Computed values

We ran LAK on r2SCAN geometries on an O atom (bonded to 1 In and 3 Zn; 3.63 Å from the defect) at interstitial H (charge +1; as a hydroxyl; nearest metals Zn at 2.3 Å, Zn at 2.4 Å, Zn at 2.5 Å, Zn at 2.8 Å and In at 3.3 Å) in a-InZnO (In:Zn = 1:3) (remark: such values missed their lab check; a learned potential made the glass; includes a lasting rearrangement of the glass) and found that its nuclear quadrupole coupling constant C_Q of ¹⁷O is -0.97 MHz.